First-principles data

Q: What does HSE06 give for the (110) facet of Heusler Fe₂VAl (terminated by Fe₂VAl over Fe₂VAl, from the bulk band edges)?
A: The electron affinity χ is 4.2 eV.

Task: estimate the r2SCAN result for the (101̄) facet of M'-LuTaO₄ in No. 13 (terminated by O over LuTaO₂, from the bulk band edges).
Answer: electron affinity χ 2.8 eV

Task: estimate the HSE06 result for the (001) facet of tetragonal Ga₂GeS in No. 122 (terminated by a half-occupied layer of Ga over GeS, from the bulk band edges).
Answer: electron affinity χ 3.5 eV

Q: What does HSE06 give for the (110) facet of tetragonal ScIn(PO₄)₂ in No. 119 (terminated by 2 O over InP, from the bulk band edges)?
A: The electron affinity χ is 3.3 eV.

Task: estimate the r2SCAN result for the (110) facet of orthorhombic Li₄GeO₄ in No. 63 (terminated by Li over 2 Li, from the bulk band edges).
Answer: electron affinity χ 0.4 eV

Q: What does r2SCAN give for the (110) facet of half-Heusler TiNiSn in No. 216 (terminated by TiNiSn over TiNiSn, from the bulk band edges)?
A: The electron affinity χ is 4.1 eV.

Task: estimate the r2SCAN result for the (111̄) facet of monoclinic Zn₂Si₂As₃P in No. 5 (terminated by ZnSiAsP over SiAs, from the bulk band edges).
Answer: electron affinity χ 3.9 eV

Task: estimate the HSE06 result for the (101̄1) facet of hexagonal Sr₆GaN₅ in No. 193 (terminated by Sr over N, Sr and SrN, from the bulk band edges).
Answer: electron affinity χ 1.6 eV